DFT results

IrCaCsH₆ [F4̄3m] by RPA@r2SCAN => E_f -0.38 eV/atom
MgAs2 [I4122] by PET-OMat-S (machine-learned potential) => E_f -0.30 eV/atom
SnMoScN [P6₃mc] by HSE06 (remark: doubtful: it includes the strain energy of another functional's geometry) => E_f -0.73 eV/atom
AgCuS₂C₂O₆F₆ [R3] by PBEsol+D3 (remark: doubtful: it includes the strain energy of another functional's geometry) => E_f -1.27 eV/atom